First-principles data

HF/fluorinated rutile-SnO2(110) (F_t 4.7 nm⁻², F_br 4.7 nm⁻²), undissociated, 0.78 molecules/nm² | rev-vdW-DF2//r2SCAN+rVV10 (remark: not checked against measurements; depends on the slab's thickness) | adsorption energy (negative if bound) -0.34 eV
BF3 adsorbed on fluorinated α-Al2O3(0001), with 15.3 bridging F per nm², coverage 0.73 per nm², intact | ωB97M-V//r2SCAN+rVV10 (remark: not checked against measurements) | adsorption energy (negative if bound) -0.23 eV
SiH3(NiPr2) adsorbate on an unpassivated Si0.5Ge0.5(100) substrate, p(2×2) buckled-dimer reconstruction, undissociated, 0.82 molecules/nm² | HSE06-D3//r2SCAN+rVV10 (remark: the same calculation in r2SCAN+rVV10 missed its lab check; one random arrangement of the alloy) | adsorption energy (negative if bound) -1.26 eV
benzene adsorbed on α-quartz SiO2(0001) with 9.7 geminal silanols per nm², undissociated, 0.70 molecules/nm² | RPBE-D3//r2SCAN+rVV10 (remark: the same calculation in r2SCAN+rVV10 missed its lab check) | adsorption energy (negative if bound) -0.32 eV
HCl adsorbed on Ge(100)-(2×1) with one OH and one H per dimer, all OH on the same side of the row, undissociated, 0.78 molecules/nm² | RPA@PBEsol//r2SCAN+rVV10 (remark: not checked against measurements; at best metastable, as a reacted form is lower in r2SCAN+rVV10) | adsorption energy (negative if bound) -0.23 eV
MoH2Cp2 adsorbed on Mo(110) precovered with 11.4 H per nm², cell cross-section 1.75 nm^2 | optB88-vdW//rev-vdW-DF2 (remark: the same calculation in rev-vdW-DF2 missed its lab check on clean surfaces; an adsorbed state may be short-lived) | adsorption energy (negative if bound) -3.21 eV
AlMeCl2 adsorbed on bare W(110), undissociated, 0.88 molecules/nm² | vdW-DF2 (remark: the same calculation in r2SCAN+rVV10 missed its lab check; counts from the monomer, though the vapour can be largely dimers; at best metastable, as a reacted form is lower in r2SCAN+rVV10) | adsorption energy (negative if bound) -1.57 eV
RuO3 adsorbed on Ru(0001) with an N precoverage of 5.9 nm⁻², cell cross-section 1.02 nm^2 | optB88-vdW//rev-vdW-DF2 (remark: the same calculation in rev-vdW-DF2 missed its lab check on clean surfaces) | adsorption energy (negative if bound) -3.50 eV | change in adsorption energy from the clean surface (positive if weaker) 1.37 eV
W(CO)6 adsorbed on bare Co(0001), coverage 1.19 per nm², intact | r2SCAN+rVV10 (remark: this method missed its lab check; at best metastable, as a reacted form is lower in r2SCAN+rVV10) | adsorption energy (negative if bound) -2.64 eV
AlMe3 adsorbed on TiN(111), with a full layer of O in the places of the next N, and H on one O in three, coverage 1.08 per nm², intact | r2SCAN+rVV10 (remark: not checked against measurements; an idealized termination; counts from the monomer, though the vapour can be largely dimers) | adsorption energy (negative if bound) -1.70 eV
W(NtBu)2(NMe2)2 adsorbed on a free sheet of graphene, undissociated, 0.77 molecules/nm² | rev-vdW-DF2//r2SCAN+rVV10 (remark: not checked against measurements) | adsorption energy (negative if bound) -0.78 eV
C2H2 adsorbed on tetragonal MoSi2(110) with mixed Mo/Si termination | RPBE//rev-vdW-DF2 (remark: the same calculation in rev-vdW-DF2 missed its lab check) | adsorption energy (negative if bound) -2.40 eV | formation energy (against CH4(g) and H2(g)) 2.13 eV
SiBr4 adsorbed on Si(100)-(2×1) with one OH and one H per dimer, all OH on the same side of the row, undissociated, 0.85 molecules/nm² | RPBE-D3//r2SCAN+rVV10 (remark: not checked against measurements) | adsorption energy (negative if bound) -0.47 eV
EtOH adsorbed on bare monoclinic HfO2(-111), undissociated, 0.76 molecules/nm² | RPA@PBEsol//r2SCAN+rVV10 (remark: not checked against measurements) | adsorption energy (negative if bound) -1.39 eV
adsorbed cyclo-CH2CH2CH2CH2CH2 on the (211) surface of iridium | RPBE//rev-vdW-DF2 (remark: the same calculation in rev-vdW-DF2 missed its lab check) | adsorption energy (negative if bound) 0.15 eV | formation energy (against CH4(g) and H2(g)) 4.26 eV
SiF4 adsorbate on 4H-SiC(0001) with a complete Si–OH termination layer, undissociated, 1.02 molecules/nm² | ωB97M-V//r2SCAN+rVV10 (remark: not checked against measurements; an idealized termination) | adsorption energy (negative if bound) -0.31 eV
NH3 adsorbed on the Al-terminated θ-CuAl2(001) surface | rev-vdW-DF2 (remark: this method missed its lab check) | adsorption energy (negative if bound) -0.91 eV
NO on unpassivated AlN(10-10), undissociated, 1.08 molecules/nm² | ωB97M-V//r2SCAN+rVV10 (remark: not checked against measurements) | adsorption energy (negative if bound) -1.36 eV
Ti(OiPr)4 adsorbed on β-Si3N4(0001) with 6.0 NH2 and 6.0 NH per nm², undissociated, 0.67 molecules/nm² | r2SCAN+rVV10 (remark: not checked against measurements) | adsorption energy (negative if bound) -1.14 eV
AlCl3 adsorbed on hydroxylated anatase TiO2(001), with 4.7 terminal OH per nm², coverage 0.78 per nm², intact | RPA@PBEsol//r2SCAN+rVV10 (remark: not checked against measurements; the real surface's reconstruction is left out; counts from the monomer, though the vapour can be largely dimers) | adsorption energy (negative if bound) -2.06 eV
SiHMe3 adsorbed on bare NiSi(010), in the setting Pnma, whose b is the shortest axis, undissociated, 0.89 molecules/nm² | r2SCAN+rVV10 (remark: not checked against measurements; the thin slab distorts; the surface is metastable, as it has a lower form) | adsorption energy (negative if bound) -0.89 eV
Al(C2H5)3 adsorbed on Al/Sc-terminated Al3Sc(111) | optB88-vdW//rev-vdW-DF2 (remark: the same calculation in rev-vdW-DF2 missed its lab check) | adsorption energy (negative if bound) -1.49 eV | formation energy (against Al(s), CH4(g) and H2(g)) 2.71 eV
RuO4 on clean monoclinic ZrO2(-111), undissociated, 0.75 molecules/nm² | HSE06-D3//r2SCAN+rVV10 (remark: not checked against measurements) | adsorption energy (negative if bound) -1.11 eV
NH3 on Rh(111) in the presence of preadsorbed Cp (1.9 × 10¹⁴ cm⁻²), cell cross-section 1.57 nm^2 | optB88-vdW//rev-vdW-DF2 (remark: the same calculation in rev-vdW-DF2 missed its lab check on clean surfaces) | adsorption energy (negative if bound) -0.90 eV
CoCp(CO)2 adsorbed on amorphous InGaZnO4 with 6.9 OH per nm², undissociated, 0.86 molecules/nm² | rev-vdW-DF2//r2SCAN+rVV10 (remark: not checked against measurements; one small patch, and a learned potential made the glass; the surface is metastable, as it has a lower form) | adsorption energy (negative if bound) -0.76 eV
adsorbed Si5H12 on bare Cu(111), undissociated, 1.14 molecules/nm² | r2SCAN+rVV10 (remark: this method missed its lab check; partly dissociated, with a bond stretched by over 18%; at best metastable, as a reacted form is lower in r2SCAN+rVV10) | adsorption energy (negative if bound) -2.85 eV
CH3CHCCCH2 adsorbed on Ru/Si-terminated CsCl-type RuSi(110) | r2SCAN+rVV10//rev-vdW-DF2 (remark: the same calculation in rev-vdW-DF2 missed its lab check) | adsorption energy (negative if bound) -2.74 eV | formation energy (against CH4(g) and H2(g)) 5.54 eV
ZrCp(NMe2)3 adsorbed on hydroxylated bixbyite Y2O3(111), with 3.1 bridging OH per nm², coverage 0.52 per nm², intact | rev-vdW-DF2//r2SCAN+rVV10 (remark: not checked against measurements) | adsorption energy (negative if bound) -1.41 eV